Computed values

Task: estimate the rev-vdW-DF2 result for Ir(CH3C(O)CHC(CH2)O)(acac) adsorbed on Si-terminated IrSi(011) (axes b < a < c) (acac: acetylacetonate).
Answer: nearest surface Si distance from adsorbate Ir 2.28 Å, minimum Ir-Ir bond length between adsorbate and surface 2.71 Å, nearest surface Si distance from adsorbate C 1.98 Å, nearest surface Si distance from adsorbate O 1.68 Å, nearest surface Ir distance from adsorbate C 2.28 Å and maximum C–C bond distance in the adsorbate 1.55 Å